Mg2HgZn5Se8 (space group P3m1), in the unit cell of Mg2HgZn5S8 by PET-OMat-S+D3(BJ) (machine-learned potential) => lowest zone-centre optic mode frequency (negative when imaginary) -26.98 cm-1
Cd2MgBeS2Se2 (space group Pm) by PET-OMat-S (machine-learned potential) => bulk modulus K 53 GPa
Rh5Pd (space group P4/mmm) by r2SCAN => volume 13.9 Å³ per atom
Sn3TeSe5 (space group R3) by r2SCAN+D3(BJ) => lowest zone-centre optic mode frequency (negative when imaginary) 58.79 cm-1